Calculated properties

strained cells' stresses (r2SCAN+rVV10) gives Se3 Te1 Zn4 (R3m, no. 160) a longitudinal modulus C_L as entered in AMSET of 101 GPa.

strained cells' stresses (r2SCAN) gives As1 Fe1 Te1 (P2_1/c, no. 14) a longitudinal modulus C_L as entered in AMSET of 250 GPa.

strained cells' stresses (r2SCAN+rVV10) predicts that indium sesquiselenide (Cc, no. 9) (temperature: 600, bands: hse06, carriers: holes, doping: 19) has a longitudinal modulus C_L as entered in AMSET of 48 GPa.

strained cells' stresses (r2SCAN) predicts that Hg1 Se3 Zn2 (Imm2, no. 44) (temperature: 300, bands: hse06, carriers: holes, doping: 19) has a longitudinal modulus C_L as entered in AMSET of 91 GPa.

strained cells' stresses (r2SCAN+rVV10) gives Hg1 Mg2 S3 (Cmc2_1, no. 36) (temperature: 600, bands: hse06, carriers: electrons, doping: 19) a longitudinal modulus C_L as entered in AMSET of 84 GPa.

strained cells' stresses (r2SCAN+rVV10) gives perovskite CaZrS3 (Pnma) a longitudinal modulus C_L as entered in AMSET of 132 GPa.

strained cells' stresses (r2SCAN+rVV10) predicts that orthorhombic indium(II) sulfide (temperature: 300, carriers: holes, doping: 19) has a longitudinal modulus C_L as entered in AMSET of 63 GPa.

strained cells' stresses (r2SCAN) predicts that AgMg2AlS4 (I-42m) has a longitudinal modulus C_L as entered in AMSET of 93 GPa.

strained cells' stresses (r2SCAN+rVV10) gives Sr3Al2P4 (C2/c) a longitudinal modulus C_L as entered in AMSET of 103 GPa.

strained cells' stresses (r2SCAN+rVV10) gives bismuth oxysulphide (Pnnm, no. 58) a longitudinal modulus C_L as entered in AMSET of 102 GPa.

strained cells' stresses (r2SCAN+rVV10) predicts that Al1 Cd1 S1 Sb1 (Pmn2_1, no. 31) (temperature: 300, bands: hse06, carriers: holes, doping: 19) has a longitudinal modulus C_L as entered in AMSET of 89 GPa.

strained cells' stresses (r2SCAN+rVV10) predicts that wurtzite lanthanum mononitride has a longitudinal modulus C_L as entered in AMSET of 119 GPa.

strained cells' stresses (r2SCAN) predicts that O8 Te3 Zn2 (C2/c, no. 15) has a longitudinal modulus C_L as entered in AMSET of 75 GPa.

strained cells' stresses (r2SCAN) predicts that Ag1 K2 P1 (Cmcm, no. 63) has a longitudinal modulus C_L as entered in AMSET of 43 GPa.

strained cells' stresses (r2SCAN+rVV10) gives Be5 Se2 Te3 (C2, no. 5) (temperature: 600, bands: hse06, carriers: holes, doping: 19) a longitudinal modulus C_L as entered in AMSET of 132 GPa.

strained cells' stresses (r2SCAN) gives Be1 Cu1 Ga1 Se3 (C222_1, no. 20) (temperature: 600, bands: hse06, carriers: electrons, doping: 19) a longitudinal modulus C_L as entered in AMSET of 125 GPa.

strained cells' stresses (r2SCAN+rVV10) predicts that In4(P2S6)3 (P21/c) has a longitudinal modulus C_L as entered in AMSET of 51 GPa.

strained cells' stresses (r2SCAN+rVV10) gives Cd4 S1 Se3 (Pmn2_1, no. 31) a longitudinal modulus C_L as entered in AMSET of 75 GPa.

strained cells' stresses (r2SCAN) gives Mg5 O6 Zn1 (C2/m, no. 12) a longitudinal modulus C_L as entered in AMSET of 333 GPa.

strained cells' stresses (r2SCAN+rVV10) predicts that Cd2 Te3 Zn1 (Cc, no. 9) has a longitudinal modulus C_L as entered in AMSET of 68 GPa.

strained cells' stresses (r2SCAN) gives K4U5O15(TeO3)2 (P-1) a longitudinal modulus C_L as entered in AMSET of 70 GPa.

strained cells' stresses (r2SCAN+rVV10) predicts that LiMg2InTe4 (I-42m) has a longitudinal modulus C_L as entered in AMSET of 49 GPa.

strained cells' stresses (r2SCAN) predicts that Aurivillius-phase calcium bismuth tantalate (Cmc2_1, no. 36) has a longitudinal modulus C_L as entered in AMSET of 173 GPa.

strained cells' stresses (r2SCAN) predicts that Ba1 S1 Se2 (P2_1, no. 4) (temperature: 300, bands: hse06, carriers: holes, doping: 19) has a longitudinal modulus C_L as entered in AMSET of 65 GPa.

strained cells' stresses (r2SCAN) gives hexagonal antiperovskite Ba3BiN (temperature: 600, bands: hse06, carriers: holes, doping: 19) a longitudinal modulus C_L as entered in AMSET of 46 GPa.

strained cells' stresses (r2SCAN+rVV10) predicts that Mg4ZnSe5 (P21) (temperature: 900, bands: hse06, carriers: electrons, doping: 19) has a longitudinal modulus C_L as entered in AMSET of 78 GPa.

r2SCAN meta-GGA gives Ag1 Ga1 S3 Zn1 (C222, no. 21) (temperature: 300, carriers: holes, doping: 19) a longitudinal modulus C_L as entered in AMSET of 105 GPa.

strained cells' stresses (r2SCAN+rVV10) gives Mg2GeO4 (Fd-3m) a longitudinal modulus C_L as entered in AMSET of 327 GPa.

strained cells' stresses (r2SCAN+rVV10) predicts that K1 La1 Te2 (R-3m, no. 166) has a longitudinal modulus C_L as entered in AMSET of 52 GPa.

strained cells' stresses (r2SCAN+rVV10) gives Ag2 Ge1 Mg1 Te4 (I-4, no. 82) (temperature: 600, carriers: electrons, doping: 19) a longitudinal modulus C_L as entered in AMSET of 62 GPa.

strained cells' stresses (r2SCAN) gives O4 Pb1 Zr1 (I4_1/a, no. 88) a longitudinal modulus C_L as entered in AMSET of 228 GPa.

strained cells' stresses (r2SCAN+rVV10) predicts that Cd2 Cu1 Ga1 Te4 (I-42m, no. 121) has a longitudinal modulus C_L as entered in AMSET of 74 GPa.